Calculated properties

crystal	space group	functional	net magnetization [T]	spin polarization at EF [%]
Ce5AcN6	C2/m	r2SCAN meta-GGA	0.20	72